Calculated properties

[G0W0@ωB97X-D3(BJ)//ωB97X-D3(BJ)] gaseous BF3(thf), name: trifluoro(tetrahydrofuran)boron (remark: not checked against measurements): negative of the energy of occupied level 22 relative to vacuum, counted from the highest, degenerate levels grouped = 37.3 eV